DFT results

crystal & symmetry & case & method & formation energy [eV per atom] & experiment \\
\hline
Ga2BiSb & I-42d & - & rev-vdW-DF2 & -0.04 & - \\
orthorhombic GeS & Pnma & - & r²SCAN+rVV10 & -0.28 & formation enthalpy -69 kJ/mol, or -0.358 eV/atom (orthorhombic) \\
Gd$_{3}$YO$_{6}$ & No. 148 & - & r²SCAN & -3.75 & - \\
KCoH$_{3}$ & No. 194 & - & r²SCAN & -0.23 & - \\
Mn$_{5}$V$_{4}$O$_{12}$ & No. 15 & - & r²SCAN+U & -2.29 & - \\
BaPtO3 & P63mc & - & r²SCAN & -1.72 & - \\
sodium hexafluoroiridate(IV) (Na$_{2}$IrF$_{6}$) & No. 162 & - & r²SCAN & -2.33 & - \\
Ti$_{5}$VIr$_{6}$ & No. 71 & - & r²SCAN & -0.92 & - \\
NaLi$_{2}$AsO$_{4}$ & No. 31 & - & r²SCAN & -2.02 & - \\
MgTi3O6 & R-3 & - & r²SCAN+U & -3.12 & - \\
Ruddlesden-Popper Ba$_{2}$ZrO$_{4}$ & - & - & r²SCAN & -3.39 & - \\
Zr$_{3}$Co$_{8}$In & No. 156 & - & r²SCAN & -0.19 & - \\
K2NiO2 & I4/mmm & - & r²SCAN+U & -1.29 & - \\
Ca3Tc2O7 & Cmc21 & - & HSE & -2.41 & - \\
MgZnSi$_{2}$P$_{4}$ & No. 82 & - & LAK & -0.48 & - \\
BeB12C2 & R-3m & no spin & r²SCAN & -0.05 & - \\